1. Ru [P6_3/mmc], Ag impurity on the (0001) surface, unreconstructed, with the B step (close-packed, with a triangular microfacet), on the vicinal (01-19) surface with terraces 10.5 Å wide on average, between A and B steps in turn, one Ag per 8.1 Å of step, with Ag as an adatom on the terrace, in an hcp hollow: PBEsol (remark: not checked against measurements; on a coarse k-mesh) energy above its best site as an adatom on the terrace 0.01 eV